DFT results

When a surface Hf atom (bonded to 5 O and N, and to Cl of the adsorbate; 1.2 Å below the adsorbate-free surface's top heavy atom) beside reacted Cl2 (split into Cl (on Hf) and Cl (on N)) on amino-functionalized (001) facet of monoclinic-phase HfO₂, carrying 3.8 NH₂ bridges and 3.8 OH bridges per nm² (surface concentration Γ = 0.95 nm⁻²) is calculated with HSE06 ΔSCF on r2SCAN+rVV10 geometries (remark: its lab check passed, but had no case like this; the surface is metastable, as it has a lower form; other products may be lower; less sure for a transition metal in a compound), the core-level Hf 4f7/2 binding-energy shift (relative to the substrate's own line) is 0.18 eV.